Relaxed structures from a DFT study of B substituting for Si at the coincidence interface of Si-terminated CoSi2(111) with N-terminated wurtzite AlN(000-1)

They can include metastable forms and reference structures, such as a clean host or a free molecule. Learned potentials proposed many of the starting structures, and made any amorphous part.

A slab (Al52BCo36N52Si71, net moment 8 μB), relaxed in r2SCAN with the first 53 atoms held:
212
Lattice="11.2757 0 0 -5.6379 9.765 0 0 0 33.66" pbc="T T F"
N 0.176 6.709 13.651
N 9.715 0.719 13.846
N 4.488 2.232 13.799
N 7.559 2.936 13.782
N -0.649 3.712 13.794
N 2.351 4.533 13.793
N 5.415 5.24 13.789
N -2.798 5.924 13.778
N 3.19 7.514 13.79
N 6.253 8.213 13.85
N -2.012 8.928 13.806
N 0.988 9.7 13.783
N 1.488 1.466 13.862
Al 6.229 1.706 14.346
Al 3.259 0.918 14.441
Al 9.303 2.517 14.44
Al 4.09 4 14.354
Al 7.144 4.7 14.353
Al -1.04 5.482 14.376
Al 1.856 6.281 14.371
Al 4.889 6.96 14.434
Al -0.272 8.388 14.364
Al 1.117 3.248 14.46
Al -3.301 7.631 14.463
Al 2.716 9.279 14.459
Al 0.179 0.21 14.569
Si 2.111 7.807 16.637
Si -1.71 7.852 16.642
Si 2.057 1.276 16.737
Si 9.616 1.294 16.721
Si 0.177 4.501 16.654
Si 5.817 7.832 16.716
Si 5.848 1.311 16.752
Si 3.943 4.515 16.758
Si 7.682 4.557 16.756
Co 0.189 6.721 16.759
Co 0.189 0.208 17.189
Co 3.943 0.233 17.203
Co 7.775 0.165 17.151
Co -1.701 3.445 17.211
Co 1.996 3.418 17.222
Co 3.966 6.725 17.178
Co -3.564 6.808 17.154
Co 5.824 3.458 17.36
Si -1.681 5.663 17.95
Si 2.048 5.628 17.963
Si 0.211 8.884 17.974
Si 7.712 2.344 18.084
Si 0.158 2.354 18.128
Si 3.924 2.384 18.12
Si 5.842 5.656 18.052
Si -3.567 8.929 18.094
Si 3.972 8.88 18.094
N 3.216 0.968 6.537
N 9.28 2.467 6.5
N -1.122 5.465 6.549
N 4.951 6.968 6.5
N -0.26 8.471 6.538
N 0.175 0.207 6.617
N 6.244 1.714 6.627
N 1.04 3.209 6.616
N 4.081 3.968 6.55
N 7.111 4.72 6.626
N 1.91 6.225 6.621
N -3.291 7.731 6.614
N 2.782 9.23 6.613
Al 9.705 0.784 6.947
Al 4.462 2.233 6.928
Al -0.749 3.72 6.897
Al 5.326 5.244 6.912
Al 0.121 6.737 6.909
Al 3.281 7.459 6.939
Al 6.201 8.173 6.949
Al -1.95 9.019 6.908
Al 1.001 9.682 6.949
Al 1.532 1.44 6.964
Al 7.609 2.947 6.953
Al 2.391 4.451 6.957
Al -2.807 5.96 6.951
N 9.731 0.691 8.893
N 1.466 1.464 8.903
N 4.523 2.202 8.908
N 7.544 2.968 8.904
N -0.668 3.696 8.882
N 2.339 4.465 8.896
N 5.394 5.22 8.902
N -2.875 5.973 8.892
N 0.197 6.716 8.889
N 3.206 7.483 8.886
N 6.259 8.24 8.895
N -2.011 8.961 8.887
N 1.062 9.745 8.892
Al -1.113 5.454 9.343
Al -0.262 8.475 9.348
Al 0.181 0.21 9.448
Al 3.211 0.951 9.395
Al 6.247 1.719 9.431
Al 9.299 2.458 9.382
Al 1.045 3.213 9.432
Al 4.093 3.964 9.385
Al 7.111 4.718 9.427
Al 1.918 6.223 9.403
Al 4.954 6.976 9.384
Al -3.296 7.723 9.428
Al 2.784 9.23 9.428
N 3.204 0.952 11.349
N 9.299 2.456 11.333
N 4.084 3.975 11.339
N -1.12 5.448 11.282
N 1.931 6.23 11.313
N 4.948 6.987 11.337
N -0.27 8.48 11.29
N 2.777 9.241 11.349
N 0.181 0.21 11.376
N 6.243 1.711 11.357
N 1.065 3.21 11.358
N 7.126 4.71 11.352
N -3.302 7.707 11.354
Al 0.175 6.718 11.764
Al 9.722 0.714 11.907
Al 1.482 1.459 11.917
Al 4.498 2.216 11.862
Al 7.564 2.951 11.859
Al -0.674 3.714 11.854
Al 2.351 4.488 11.864
Al 5.39 5.232 11.855
Al -2.832 5.955 11.854
Al 3.211 7.489 11.862
Al 6.249 8.222 11.91
Al -1.998 8.958 11.861
Al 1.026 9.711 11.857
Si 7.715 0.2 19.548
Si -3.57 6.743 19.543
Si 0.188 6.72 19.481
Si 3.953 6.719 19.545
Si 0.191 0.207 19.571
Si 3.938 0.216 19.562
Si -1.689 3.454 19.567
Si 2.05 3.451 19.573
Si 5.814 3.458 19.637
Co 2.042 5.648 20.233
Co -1.666 5.652 20.23
Co 0.188 8.861 20.235
Co 7.717 2.361 20.34
Co 5.833 5.654 20.323
Co 3.95 8.886 20.334
Co 0.19 2.367 20.373
Co 3.918 2.365 20.377
Co -3.568 8.904 20.352
Si 5.828 1.267 21.073
Si 9.582 1.285 21.122
Si 0.186 4.555 21.087
Si 3.932 4.568 21.067
Si 7.727 4.559 21.057
Si -1.686 7.803 21.085
Si 2.064 7.799 21.078
Si 5.829 7.804 21.11
Si 2.062 1.291 21.184
Si 7.712 2.372 22.643
Si -1.682 5.64 22.572
Si 2.058 5.641 22.57
Si 5.827 5.643 22.631
Si -3.569 8.89 22.638
Si 0.191 8.876 22.57
Si 3.928 8.876 22.625
Si 0.186 2.376 22.651
Si 3.933 2.371 22.657
Co 5.829 1.274 23.365
Co 9.578 1.28 23.425
Co 0.186 4.547 23.384
Co 3.934 4.564 23.361
Co 7.722 4.557 23.351
Co -1.694 7.803 23.383
Co 2.054 7.796 23.367
Co 5.817 7.806 23.415
Co 2.046 1.281 23.565
Si 0.142 0.18 24.086
Si 3.977 0.204 24.126
Si 7.695 0.192 24.146
Si 2.081 3.492 24.126
Si 5.83 3.466 24.123
Si 0.186 6.718 24.148
Si 3.932 6.72 24.141
Si -1.696 3.464 24.169
Si -3.572 6.713 24.168
B 2.63 1.62 25.451
Si 5.832 1.272 25.67
Si 9.731 1.275 25.732
Si 0.19 4.563 25.684
Si 3.931 4.566 25.667
Si 7.717 4.557 25.651
Si -1.678 7.799 25.683
Si 2.061 7.8 25.66
Si 5.884 7.939 25.726
Co 1.031 0.696 26.099
Co 7.756 0.242 26.434
Co 3.802 0.277 26.378
Co 2.055 3.305 26.379
Co 5.837 3.471 26.413
Co 0.204 6.728 26.426
Co 4.004 6.747 26.43
Co -1.708 3.458 26.468
Co -3.585 6.708 26.467
Si 4.015 2.417 27.038
Si 7.683 2.409 27.049
Si 5.842 5.599 27.049
Si -1.689 5.636 27.09
Si 2.091 5.585 27.065
Si 3.834 8.823 27.126
Si 0.157 8.931 27.064
Si 0.126 2.506 27.172
Si -3.491 8.771 27.172

A slab (Al52BCo36N52Si71, net moment 8 μB), relaxed in r2SCAN with the first 53 atoms held:
212
Lattice="11.2757 0 0 -5.6379 9.765 0 0 0 33.66" pbc="T T F"
N 0.176 6.709 13.651
N 9.715 0.719 13.846
N 4.488 2.232 13.799
N 7.559 2.936 13.782
N -0.649 3.712 13.794
N 2.351 4.533 13.793
N 5.415 5.24 13.789
N -2.798 5.924 13.778
N 3.19 7.514 13.79
N 6.253 8.213 13.85
N -2.012 8.928 13.806
N 0.988 9.7 13.783
N 1.488 1.466 13.862
Al 6.229 1.706 14.346
Al 3.259 0.918 14.441
Al 9.303 2.517 14.44
Al 4.09 4 14.354
Al 7.144 4.7 14.353
Al -1.04 5.482 14.376
Al 1.856 6.281 14.371
Al 4.889 6.96 14.434
Al -0.272 8.388 14.364
Al 1.117 3.248 14.46
Al -3.301 7.631 14.463
Al 2.716 9.279 14.459
Al 0.179 0.21 14.569
Si 2.111 7.807 16.637
Si -1.71 7.852 16.642
Si 2.057 1.276 16.737
Si 9.616 1.294 16.721
Si 0.177 4.501 16.654
Si 5.817 7.832 16.716
Si 5.848 1.311 16.752
Si 3.943 4.515 16.758
Si 7.682 4.557 16.756
Co 0.189 6.721 16.759
Co 0.189 0.208 17.189
Co 3.943 0.233 17.203
Co 7.775 0.165 17.151
Co -1.701 3.445 17.211
Co 1.996 3.418 17.222
Co 3.966 6.725 17.178
Co -3.564 6.808 17.154
Co 5.824 3.458 17.36
Si -1.681 5.663 17.95
Si 2.048 5.628 17.963
Si 0.211 8.884 17.974
Si 7.712 2.344 18.084
Si 0.158 2.354 18.128
Si 3.924 2.384 18.12
Si 5.842 5.656 18.052
Si -3.567 8.929 18.094
Si 3.972 8.88 18.094
N 3.216 0.968 6.537
N 9.28 2.467 6.501
N -1.122 5.465 6.548
N 4.951 6.968 6.5
N -0.26 8.471 6.539
N 0.176 0.207 6.617
N 6.244 1.714 6.627
N 1.04 3.209 6.616
N 4.081 3.968 6.55
N 7.111 4.72 6.625
N 1.91 6.225 6.622
N -3.29 7.731 6.614
N 2.782 9.23 6.613
Al 9.705 0.783 6.947
Al 4.462 2.233 6.927
Al -0.749 3.721 6.897
Al 5.327 5.244 6.912
Al 0.121 6.737 6.909
Al 3.281 7.458 6.939
Al 6.202 8.173 6.949
Al -1.95 9.019 6.909
Al 1.001 9.681 6.95
Al 1.532 1.44 6.964
Al 7.609 2.947 6.953
Al 2.391 4.451 6.957
Al -2.806 5.96 6.951
N 9.731 0.691 8.894
N 1.466 1.464 8.904
N 4.523 2.202 8.908
N 7.544 2.968 8.904
N -0.668 3.696 8.882
N 2.34 4.465 8.897
N 5.394 5.22 8.902
N -2.875 5.972 8.891
N 0.197 6.716 8.889
N 3.206 7.483 8.887
N 6.259 8.24 8.896
N -2.011 8.961 8.888
N 1.062 9.745 8.892
Al -1.113 5.453 9.343
Al -0.262 8.475 9.348
Al 0.181 0.21 9.448
Al 3.212 0.951 9.394
Al 6.247 1.719 9.431
Al 9.299 2.458 9.382
Al 1.045 3.213 9.432
Al 4.093 3.964 9.385
Al 7.111 4.718 9.427
Al 1.918 6.223 9.403
Al 4.954 6.976 9.384
Al -3.296 7.723 9.428
Al 2.784 9.229 9.428
N 3.204 0.952 11.349
N 9.299 2.456 11.333
N 4.084 3.975 11.34
N -1.12 5.448 11.282
N 1.931 6.23 11.313
N 4.948 6.987 11.337
N -0.27 8.48 11.29
N 2.777 9.241 11.349
N 0.181 0.21 11.376
N 6.243 1.71 11.357
N 1.065 3.21 11.358
N 7.126 4.71 11.352
N -3.302 7.707 11.354
Al 0.175 6.718 11.764
Al 9.723 0.715 11.907
Al 1.483 1.459 11.916
Al 4.498 2.216 11.862
Al 7.564 2.951 11.859
Al -0.674 3.714 11.854
Al 2.351 4.488 11.864
Al 5.39 5.232 11.856
Al -2.831 5.955 11.854
Al 3.211 7.489 11.862
Al 6.249 8.222 11.909
Al -1.998 8.958 11.861
Al 1.026 9.711 11.857
Si 7.722 0.196 19.542
Si -3.57 6.735 19.542
Si 0.19 6.71 19.494
Si 3.955 6.72 19.549
Si 0.188 0.207 19.582
Si 3.938 0.211 19.56
Si -1.691 3.463 19.567
Si 2.049 3.462 19.58
Si 5.826 3.474 19.629
Co -1.673 5.652 20.239
Co 2.053 5.651 20.249
Co 0.192 8.85 20.222
Co 7.723 2.367 20.328
Co 5.833 5.654 20.333
Co -3.566 8.893 20.348
Co 3.946 8.886 20.345
Co 0.181 2.374 20.371
Co 3.928 2.378 20.351
Si 5.829 1.262 20.989
Si 2.064 1.294 21.132
Si 9.585 1.288 21.128
Si 0.188 4.561 21.1
Si 3.935 4.568 21.091
Si 7.726 4.56 21.084
Si -1.683 7.802 21.102
Si 2.066 7.8 21.104
Si 5.828 7.808 21.105
Si 0.192 8.882 22.541
Si 3.925 2.397 22.63
Si 7.729 2.395 22.613
Si 5.83 5.635 22.644
Si -1.685 5.651 22.592
Si 2.067 5.65 22.597
Si 0.189 2.379 22.677
Si -3.554 8.898 22.658
Si 3.939 8.895 22.656
Co 5.828 1.297 23.253
Co 2.084 1.298 23.442
Co 9.568 1.296 23.438
Co 0.19 4.567 23.387
Co 3.945 4.556 23.403
Co 7.715 4.551 23.396
Co -1.663 7.822 23.407
Co 2.047 7.824 23.409
Co 5.831 7.811 23.399
Si 4.016 0.243 24.149
Si 5.831 3.408 24.131
Si 0.189 0.211 24.17
Si 7.64 0.244 24.15
Si -1.678 3.479 24.19
Si 2.061 3.483 24.195
Si -3.555 6.729 24.155
Si 0.192 6.718 24.209
Si 3.942 6.733 24.156
B 5.834 1.302 25.226
Si 2.147 1.288 25.736
Si 9.513 1.289 25.732
Si 3.987 4.506 25.705
Si 7.672 4.505 25.7
Si 0.191 4.561 25.685
Si 5.83 7.809 25.703
Si -1.652 7.875 25.709
Si 2.037 7.875 25.711
Co 0.192 0.219 26.439
Co 4.353 0.444 26.395
Co 7.311 0.44 26.398
Co 5.828 3.038 26.383
Co -3.56 6.723 26.426
Co 3.945 6.725 26.426
Co -1.675 3.479 26.494
Co 2.058 3.48 26.5
Co 0.193 6.71 26.517
Si 0.191 2.392 27.084
Si 5.831 5.525 27.068
Si -1.686 5.639 27.094
Si 2.072 5.64 27.098
Si -3.469 8.943 27.086
Si 3.851 8.945 27.085
Si 3.826 2.469 27.257
Si 7.832 2.47 27.253
Si 0.192 8.741 27.284

A slab (Al52BCo36N52Si71, net moment 5 μB), relaxed in r2SCAN with the first 53 atoms held:
212
Lattice="11.2757 0 0 -5.6379 9.765 0 0 0 33.66" pbc="T T F"
N 0.176 6.709 13.651
N 9.715 0.719 13.846
N 4.488 2.232 13.799
N 7.559 2.936 13.782
N -0.649 3.712 13.794
N 2.351 4.533 13.793
N 5.415 5.24 13.789
N -2.798 5.924 13.778
N 3.19 7.514 13.79
N 6.253 8.213 13.85
N -2.012 8.928 13.806
N 0.988 9.7 13.783
N 1.488 1.466 13.862
Al 6.229 1.706 14.346
Al 3.259 0.918 14.441
Al 9.303 2.517 14.44
Al 4.09 4 14.354
Al 7.144 4.7 14.353
Al -1.04 5.482 14.376
Al 1.856 6.281 14.371
Al 4.889 6.96 14.434
Al -0.272 8.388 14.364
Al 1.117 3.248 14.46
Al -3.301 7.631 14.463
Al 2.716 9.279 14.459
Al 0.179 0.21 14.569
Si 2.111 7.807 16.637
Si -1.71 7.852 16.642
Si 2.057 1.276 16.737
Si 9.616 1.294 16.721
Si 0.177 4.501 16.654
Si 5.817 7.832 16.716
Si 5.848 1.311 16.752
Si 3.943 4.515 16.758
Si 7.682 4.557 16.756
Co 0.189 6.721 16.759
Co 0.189 0.208 17.189
Co 3.943 0.233 17.203
Co 7.775 0.165 17.151
Co -1.701 3.445 17.211
Co 1.996 3.418 17.222
Co 3.966 6.725 17.178
Co -3.564 6.808 17.154
Co 5.824 3.458 17.36
Si -1.681 5.663 17.95
Si 2.048 5.628 17.963
Si 0.211 8.884 17.974
Si 7.712 2.344 18.084
Si 0.158 2.354 18.128
Si 3.924 2.384 18.12
Si 5.842 5.656 18.052
Si -3.567 8.929 18.094
Si 3.972 8.88 18.094
B 5.816 3.46 6.194
N 6.171 2.012 6.441
N 4.373 3.879 6.443
N 6.889 4.497 6.438
N 3.183 0.892 6.528
N 9.358 2.474 6.529
N -1.152 5.448 6.522
N 4.898 7.025 6.514
N -0.258 8.507 6.524
N 0.175 0.206 6.616
N 1.148 3.217 6.584
N 1.941 6.198 6.569
N -3.337 7.625 6.589
N 2.721 9.313 6.59
Al 6.573 0.071 6.846
Al -2.901 5.813 6.843
Al -0.667 3.731 6.899
Al 2.53 4.437 6.865
Al 0.114 6.737 6.865
Al 3.225 7.524 6.943
Al -1.989 8.949 6.904
Al 9.728 0.784 6.966
Al 1.532 1.415 6.97
Al 6.185 8.193 6.96
Al 4.383 2.074 7.061
Al 7.729 2.908 7.057
Al 5.345 5.4 7.057
N 6.681 0.03 8.816
N 2.407 4.457 8.809
N -2.913 5.934 8.812
N 0.201 6.714 8.847
N 9.732 0.692 8.911
N 1.466 1.46 8.914
N -0.632 3.705 8.882
N 3.184 7.509 8.886
N 6.254 8.236 8.907
N -2.021 8.929 8.886
N 4.499 2.195 8.956
N 7.576 2.963 8.952
N 5.373 5.241 8.951
Al -1.126 5.46 9.292
Al -0.252 8.481 9.298
Al 3.192 0.913 9.421
Al 9.338 2.464 9.41
Al 1.079 3.219 9.41
Al 7.107 4.71 9.447
Al 1.919 6.217 9.365
Al 4.927 7.01 9.422
Al -3.303 7.688 9.41
Al 2.755 9.256 9.412
Al 0.181 0.21 9.454
Al 6.25 1.73 9.451
Al 4.101 3.96 9.453
N 9.314 2.46 11.348
N 1.082 3.22 11.344
N -1.127 5.455 11.255
N 1.93 6.219 11.286
N -3.304 7.692 11.343
N -0.261 8.482 11.263
N 2.763 9.249 11.34
N 0.182 0.21 11.383
N 3.201 0.939 11.362
N 6.242 1.712 11.365
N 4.083 3.975 11.365
N 7.123 4.711 11.36
N 4.937 6.996 11.354
Al 0.173 6.718 11.748
Al -0.663 3.725 11.846
Al 9.722 0.712 11.909
Al 1.481 1.461 11.917
Al 4.495 2.206 11.873
Al 7.572 2.95 11.862
Al 2.349 4.493 11.88
Al 5.391 5.241 11.869
Al -2.829 5.951 11.861
Al 3.196 7.495 11.858
Al 6.253 8.223 11.913
Al -1.994 8.942 11.853
Al 1.019 9.71 11.864
Si 7.718 0.202 19.546
Si -3.569 6.734 19.539
Si 0.19 6.718 19.49
Si 3.954 6.72 19.545
Si 0.188 0.208 19.58
Si 3.943 0.217 19.564
Si -1.696 3.456 19.566
Si 2.053 3.456 19.579
Si 5.826 3.465 19.631
Co -1.669 5.647 20.23
Co 2.05 5.648 20.24
Co 0.192 8.864 20.229
Co 7.715 2.364 20.344
Co 5.833 5.652 20.323
Co -3.568 8.893 20.342
Co 3.948 8.885 20.34
Co 0.181 2.374 20.366
Co 3.935 2.376 20.365
Si 2.064 1.292 21.117
Si 5.829 1.269 21.073
Si 9.586 1.287 21.114
Si 0.187 4.556 21.086
Si 3.939 4.568 21.075
Si 7.724 4.56 21.07
Si -1.682 7.801 21.074
Si 2.064 7.8 21.077
Si 5.831 7.803 21.104
Si 7.714 2.381 22.643
Si -1.682 5.641 22.572
Si 2.07 5.639 22.579
Si 5.833 5.639 22.623
Si -3.565 8.888 22.646
Si 0.195 8.882 22.557
Si 3.956 8.886 22.645
Si 0.193 2.382 22.669
Si 3.949 2.382 22.656
Co 2.081 1.288 23.421
Co 5.832 1.28 23.366
Co 9.58 1.287 23.418
Co 0.193 4.574 23.384
Co 3.945 4.562 23.378
Co 7.722 4.559 23.372
Co -1.677 7.801 23.363
Co 2.066 7.802 23.366
Co 5.834 7.801 23.407
Si -1.68 3.473 24.145
Si 2.067 3.476 24.148
Si 5.834 3.46 24.133
Si 0.193 0.208 24.162
Si 3.966 0.195 24.152
Si 7.697 0.195 24.151
Si -3.548 6.724 24.153
Si 0.195 6.732 24.15
Si 3.939 6.726 24.153
Si 2.119 1.268 25.717
Si 5.833 1.301 25.658
Si 9.55 1.268 25.716
Si 0.196 4.601 25.69
Si 3.949 4.554 25.683
Si 7.719 4.553 25.678
Si -1.687 7.8 25.654
Si 2.079 7.799 25.656
Si 5.835 7.806 25.706
Co 0.196 0.223 26.442
Co 4.012 0.176 26.432
Co 7.656 0.176 26.431
Co -1.672 3.458 26.427
Co 2.064 3.458 26.429
Co 5.835 3.472 26.424
Co -3.56 6.718 26.448
Co 3.955 6.719 26.447
Co 0.196 6.783 26.433
Si 3.941 2.393 27.049
Si 7.728 2.394 27.05
Si 0.196 2.386 27.063
Si -1.682 5.607 27.064
Si 2.073 5.609 27.063
Si 5.836 5.632 27.096
Si -3.578 8.9 27.068
Si 3.971 8.899 27.067
